Calculated properties

compound	space group	functional	remark	energy of mixing from GaAlSb2 and GaAlAs2 in the P3m1 structure [meV/atom]
AlGaSbAs	P3m1, #156	r2SCAN	doubtful: it includes the strain energy of another functional's geometry	19.24